Calculated properties

r²SCAN+rVV10 gives the reaction C=C + H2O → C(OH)-CH of one molecule with one C=C bond in hydrogenated amorphous carbon (a-C:H, 36 at.% H, C96H54 cell) (at one 1.34 Å bond picked for a low transition state, with the attacked C bonded to 3 C, and the double bond's other C to 1 H and 2 C at angles of 116° and 128° to the bond, at the transition state) (remark: the glass is a bond-switching model) a Bader effective charge of the C being attacked of -0.03 e, a Bader charge of the double bond's other C of -0.10 e, a Bader charge on the O atom of the molecule of -1.17 e and a Bader charge on the transferred H atom of 0.36 e.